Within r²SCAN, AlAs (No. 216) (in compression along [100], other stresses relaxed) is found to have a strain energy at 24% compressive strain of 242.0 meV atom⁻¹, a strain energy at 26% compressive strain of 276.6 meV atom⁻¹, a strain energy at 28% compressive strain of 312.1 meV atom⁻¹ and a strain energy at 30% compressive strain of 348.7 meV atom⁻¹.
Within r²SCAN, an ordered alloy with Hf on 1 of 16 Mo sites in Mo (Im-3m) (neutral Mo15Hf cell of symmetry Pm-3m, in tension along [100], other stresses relaxed) is found to have a strain energy at 13.4% tensile strain of 240.5 meV atom⁻¹, a strain energy at 15% tensile strain of 284.6 meV atom⁻¹ and a strain energy at 17.5% tensile strain of 349.5 meV atom⁻¹.
GeTe (No. 160) (polar rhombohedral structure, in compression along [2-1-10], other stresses relaxed) was studied in r²SCAN, where its strain energy at 12% compressive strain equals 77.1 meV atom⁻¹.
Within r²SCAN, CdTe (No. 216) (in compression along [110], other stresses relaxed) (remark: past the first instability in r2SCAN) is found to have a strain energy at 24% compressive strain of 392.4 meV atom⁻¹.
WC (No. 187) (WC-type structure, in shear on (0001) along [2-1-10], other stresses relaxed) was studied in r²SCAN, where its deformation energy (1.4% strain in shear) equals 2.0 meV atom⁻¹, its deformation energy (3.5% strain in shear) equals 12.6 meV atom⁻¹, its deformation energy (7% strain in shear) equals 49.6 meV atom⁻¹, its deformation energy (10.5% strain in shear) equals 109.1 meV atom⁻¹ and its deformation energy (14% strain in shear) equals 187.7 meV atom⁻¹.
Within r²SCAN, AlP (F-43m) (in shear on (111) along [-1-12], other stresses relaxed) (remark: past the first instability in r2SCAN) is found to have a deformation energy (28% strain in shear) of 256.6 meV atom⁻¹, a deformation energy (31.5% strain in shear) of 325.1 meV atom⁻¹, a deformation energy (32.9% strain in shear) of 353.6 meV atom⁻¹, a deformation energy (35% strain in shear) of 395.6 meV atom⁻¹ and a deformation energy (38.5% strain in shear) of 460.9 meV atom⁻¹.
Co (No. 225) (in shear on (111) along [11-2], other stresses relaxed) was studied in PBEsol (remark: past the first instability in PBEsol), where its deformation energy (10.5% strain in shear) equals 24.0 meV atom⁻¹, its deformation energy (12.2% strain in shear) equals 30.8 meV atom⁻¹, its deformation energy (14% strain in shear) equals 37.9 meV atom⁻¹, its deformation energy (15.7% strain in shear) equals 44.8 meV atom⁻¹, its deformation energy (17.5% strain in shear) equals 52.4 meV atom⁻¹ and its deformation energy (21% strain in shear) equals 66.2 meV atom⁻¹.
PdSi (No. 62) (MnP-type structure, axes b < a < c, in tension along [100], other stresses relaxed) was studied in r²SCAN (remark: past the first instability in r2SCAN), where its strain energy at 15% tensile strain equals 102.3 meV atom⁻¹, its strain energy at 17.5% tensile strain equals 131.2 meV atom⁻¹ and its strain energy at 20% tensile strain equals 160.5 meV atom⁻¹.
IrO2 (No. 136) (rutile-type structure, in shear on (110) along [001], other stresses relaxed) was studied in r²SCAN, where its deformation energy (21% strain in shear) equals 166.0 meV atom⁻¹, its deformation energy (24.5% strain in shear) equals 223.9 meV atom⁻¹ and its deformation energy (28% strain in shear) equals 289.9 meV atom⁻¹.
Ag (No. 225) (in tension along [100], other stresses relaxed) was studied in r²SCAN (remark: past the first instability in r2SCAN), where its strain energy at 12.5% tensile strain equals 43.9 meV atom⁻¹, its strain energy at 15% tensile strain equals 63.3 meV atom⁻¹, its strain energy at 17.5% tensile strain equals 85.7 meV atom⁻¹, its strain energy at 20% tensile strain equals 110.7 meV atom⁻¹, its strain energy at 22.5% tensile strain equals 138.0 meV atom⁻¹ and its strain energy at 25% tensile strain equals 167.3 meV atom⁻¹.
AlN (No. 216) (in tension along [100], other stresses relaxed) was studied in r²SCAN (remark: past the first instability in r2SCAN), where its strain energy at 37.5% tensile strain equals 1137.6 meV atom⁻¹, its strain energy at 40% tensile strain equals 1280.1 meV atom⁻¹, its strain energy at 42.5% tensile strain equals 1425.9 meV atom⁻¹, its strain energy at 45% tensile strain equals 1573.8 meV atom⁻¹, its strain energy at 47.5% tensile strain equals 1722.8 meV atom⁻¹ and its strain energy at 50% tensile strain equals 1871.6 meV atom⁻¹.
Ni2Si (No. 62) (Co2Si-type structure, axes b < a < c, in shear on (010) along [100], other stresses relaxed) was studied in r²SCAN, where its deformation energy (13.1% strain in shear) equals 38.2 meV atom⁻¹, its deformation energy (14% strain in shear) equals 42.1 meV atom⁻¹, its deformation energy (15.8% strain in shear) equals 49.6 meV atom⁻¹ and its deformation energy (17.5% strain in shear) equals 57.0 meV atom⁻¹.